Calculated properties

According to r2SCAN+D4, the (11-20) surface of CsBiSTe (space group R3m) (6.5 Å film) has an ionization energy of 4.84 eV.

According to HSE06, Ag₂CuS₄Si (space group I-4) has a mean density of states in a window of roughly ±0.4 eV centred on E_F of 0.511 states/eV per atom.

According to BEEF-vdW, a neutral Au vacancy (VAu) (next to 2 Au and 10 Cu) in Au₅Cu₇ (space group C2/m) (calculated in a cell of 36 atoms) has a mean density of states in a window of roughly ±0.4 eV centred on E_F of 0.297 states/eV per atom.

At the BEEF-vdW level, Mg₃RuSc₄(110) (space group P4/mmm) (4.5-Å-thick slab) (remark: doubtful: it includes the strain energy of another functional's geometry) shows a surface energy γ of 1.16 J m-2.

According to LDA, a neutral Mo vacancy (VMo) (6-fold site) in Mo₉NiSi₆ (space group C2) (32 atoms per supercell, pure elements as reference) (remark: doubtful: it includes the strain energy of another functional's geometry) has a formation enthalpy of 1.04 eV.

According to r2SCAN, strontium selenite(100) (space group P2₁/m) (16.9-Å-thick slab) has a mean distance to the closest neighbouring atom of 1.880 angstrom, an extent of the slab's atomic coordinates along the surface normal of 15.67 angstrom and a closest atom–atom distance of 1.693 angstrom.

According to r2SCAN, Al₃Ga₂P₅(11-20) (space group R3m) (5.8-Å-thick slab) has an ionization energy of 5.77 eV.

According to r2SCAN, C₈Si₅Ta₃ (space group Pm) has a mean density of states in a window of roughly ±0.4 eV centred on E_F of 0.317 states/eV per atom.

According to PBEsol, Ga₂Zr(010) (space group Cmmm) (19.2-Å-thick slab) has a work function of 4.00 eV.

At the PBEsol level, AlMg₅Pd (space group P4/mmm) shows a mean density of states in a window of roughly ±0.4 eV centred on E_F of 0.364 states/eV per atom.

According to r2SCAN+D4, Se incorporated on the Te sublattice (SeTe) (site 2 of 3) in Ba₄SrTe₅ (space group R-3m) (1-in-20 replacement) has a calculated widest DOS gap near the Fermi level E_F of 1.977 eV and a calculated HOMO-LUMO gap of 1.977 eV.

According to HSE06, the (11-20) surface of KZnP (space group P63/mmc) (8.1 Å film) has an ionization energy of 4.17 eV.

At the HSEsol level, CoGaGeRu(110) (space group F-43m) (6.2-Å-thick slab) (remark: doubtful: it includes the strain energy of another functional's geometry) shows a surface energy γ of 1.68 J m-2.

At the r2SCAN level, Na₂Pb₂S₃ (space group C2/m) (remark: doubtful) shows a hole effective mass m_h* harmonically averaged over directions of 0.467 m_0.

At the PBEsol+DMFT level, copper(II) tantalate(100) (space group P-1) (10.9-Å-thick slab) (remark: not the ground state) shows a max. long-lived d moment (PM state) of 0.859 μ_B and a largest instantaneous d-shell magnetic moment of 0.944 μ_B.

According to HSE06, CoGeNb(010) (space group Pnma) (3.7-Å-thick slab) (remark: doubtful: it includes the strain energy of another functional's geometry) has a surface energy γ of 2.44 J m-2.

According to PBEsol, ScTaCr4 (space group F-43m) has a Poisson's ratio ν_H in the Hill approximation of 0.337.

According to r2SCAN+rVV10, a sheet of Bi₂Po₂S (space group R-3m) (2-layer) has an ionization energy of 4.95 eV.

At the HSE06 level, Au₂BrCs₃(110) (space group P4/mmm) (8.9-Å-thick slab) shows a conduction band minimum below the vacuum level of 1.82 eV.

At the PBEsol level, Sr3As2 (space group P-3m1) shows a heat of formation of -1.10 eV/atom. Experimentally, Sr3As2 (phase not stated) has a formation enthalpy of -147.3 kcal/mol (298 K).

At the r2SCAN+SOC level, a neutral Sn vacancy (site 1 of 2) in Nb12PtSn3 (space group Pmmm) (32-atom cell) shows a mean density of states in a window of roughly ±0.4 eV centred on E_F of 1.053 states/eV per atom.

At the r2SCAN level, Sc incorporated on the Al sublattice (ScAl) (12-fold site) in ε-Al₈Fe₅ (1-in-16 replacement) shows a mean density of states in a window of roughly ±0.4 eV centred on E_F of 0.450 states/eV per atom, a degree of spin polarisation around E_F of -41.69 %, a cell spin magnetic moment of 16.95 μ_B and a highest spin moment of any atom of 2.249 μ_B.

At the r2SCAN level, GaIr₂W(110) (space group P4/mmm) (4.0-Å-thick slab) shows a mean distance to the closest neighbouring atom of 2.586 angstrom, an extent of the slab's atomic coordinates along the surface normal of 2.504 angstrom and a closest atom–atom distance of 2.559 angstrom.

At the rVV10 level, neutral interstitial Se (Seᵢ) in Mo₃SSe₇W (space group P3m1) (36 atoms per supercell, pure elements as reference) shows a formation enthalpy of 2.12 eV.